formula & space group & system & functional & net unpaired spin inside the atomic Voronoi polyhedron [electrons] \\
\hline
monoclinic HfO2 & P21/c & Si on Hf's site next to interstitial Cu, charge +2, spin 1/2, about C1 symmetry, nucleus: Si with 5 O at 1.65 to 1.84 Å and 1 Cu at 2.52 Å, part of the defect, 2.52 Å from the atom with the most spin & r²SCAN on HSE06 geometries & -0.004 \\
4H-silicon carbide & - & chlorine–titanium defect pair (ClC–TiSi), 4H polytype, charge -1, spin 1, on the quasi-cubic site of C and the quasi-cubic site of Si, about Cs symmetry, nucleus: Si with 4 C at 1.81 to 1.91 Å, 3.17 Å from the atom with the most spin, mean of 4 alike & DD-PBE0 on HSE06 geometries & 0.015 \\
HZO (HfZrO$_{4}$) & Pc & lanthanum–tungsten defect pair (LaZr–WHf), polar orthorhombic phase, Hf and Zr in alternate (001) planes, charge -1, spin 1, about C1 symmetry, nucleus: Hf with 7 O at 2.02 to 2.26 Å, 3.47 Å from the atom with the most spin & r²SCAN on HSE06 geometries & 0.004 \\